Task: estimate the DFT (LDA) result for ordered Ba0.5Sr0.5Hf0.5Zr0.5O3 in P2/m (remark: doubtful: it includes the strain energy of another functional's geometry).
Answer: ΔE_mix vs. Cmmm BaSrZr2O6 and Cmmm BaSrHf2O6 0.510 meV/atom